Simulation summary

In experiments on TlCl (Pm-3m), the cohesive energy is 121.7 kcal/mol. In experiments on TlCl (cubic, Pm-3m), the density is 7 g/cm³ (293 K). When thallous chloride (Immm, No. 71) is calculated with r2SCAN+rVV10, the theoretical density is 6.98 g/cm3 and the atomisation energy per atom is 3.03 eV per atom.

When PrZn3P3 (praseodymium zinc phosphide) (P6_3/mmc, No. 194) is calculated with DFT-PBE, the theoretical density is 4.97 g/cm3, the decomposition energy (negative if stable) is -18 meV atom⁻¹ and the DOS(E_F) is 0.03 per eV per atom.

When ThMg4As4 (thorium magnesium arsenide) (P-3m1, No. 164) is calculated with DFT-HSE06, the calculated band gap is 0.00 eV.

We ran r2SCAN+U on bismuth nickel oxide (P-1, No. 2) and found that its calculated E_g^dir is 1.10 eV.